Computed values

Q: What does PBEsol give for a CuInP2S6-type monolayer of CuScP2Se6 (in a form with the mobile ion in the middle plane, moved towards the other metal, on the polar form's lattice) (remark: not checked against measurements)?
A: The energy difference ΔE vs. the polar structure is -85.91 meV per 10-atom cell.

Task: estimate the LDA result for CuInP2Se6 (monolayer, CuInP2S6-type) (at -2% biaxial strain, in a form with the mobile ion in the middle plane, moved towards the other metal, on the polar form's lattice) (remark: not checked against measurements).
Answer: energy difference ΔE vs. the polar structure 5.34 meV per 10-atom cell